Simulation summary

Compound	Space group	Functional	Bulk modulus B_0 [GPa]	expt.
Ti7As2S2	No. 44	DFT-r2SCAN	150	-
CaZr4S8	C2/m	DFT-r2SCAN	45	-
Mn3RhS6	No. 148	DFT-r2SCAN	66	-
ScFe4Si2	No. 58	DFT-r2SCAN	139	-
Ti5Sb	Cmmm	DFT-r2SCAN	110	-
ZnWO4 (zinc tungsten oxide)	No. 13	DFT-r2SCAN	161	bulk modulus = 145 GPa (wolframite)
Hf3Ti4Sn2	C2/m	DFT-r2SCAN	112	-
La2NiB10	No. 55	DFT-r2SCAN	187	-
Mg5GaSn6	No. 65	DFT-r2SCAN	50	-
Sr3Bi2 (tristrontium dibismuthide)	No. 148	r²SCAN+rVV10	30	-
MnCo4Al3	No. 47	DFT-r2SCAN	171	-
Sr3EuCl8	No. 139	r²SCAN+rVV10	40	-